Simulation summary

DFT (r2SCAN) predicts that O₂SbTl in Pbcm, no. 57 has a bulk elastic modulus of 19 GPa. DFT (r2SCAN) gives Be5Al6O14 in P21 a bulk elastic modulus of 199 GPa. DFT (r2SCAN) gives AlBa₂O₆Pa in Fm3̄m, no. 225 a bulk elastic modulus of 153 GPa. r2SCAN+U+rVV10 predicts that LiCuCl4 in P21/c has a bulk elastic modulus of 21 GPa. DFT (r2SCAN) gives CrMnSi4 in P6222 a bulk elastic modulus of 203 GPa. r2SCAN+U gives Ca2TiO4 in Fd-3m a bulk elastic modulus of 133 GPa. DFT (r2SCAN) predicts that AlAu₅Ba₁₀ in Fmm2, no. 42 has a bulk elastic modulus of 22 GPa. DFT (r2SCAN) gives AlGa₂MnNi₄ in R3̄m, no. 166 a bulk elastic modulus of 171 GPa. r2SCAN+rVV10 predicts that Ag₂In₂STe₃ in C2, no. 5 has a bulk elastic modulus of 45 GPa. DFT (r2SCAN) predicts that BeNbSi in P6₃/mmc, no. 194 has a bulk elastic modulus of 178 GPa. DFT (r2SCAN) gives SrCuBS4 in P42/mnm a bulk elastic modulus of 37 GPa. DFT (r2SCAN) gives Al₉MgNi₆Tb₂ in P6/mmm, no. 191 a bulk elastic modulus of 123 GPa.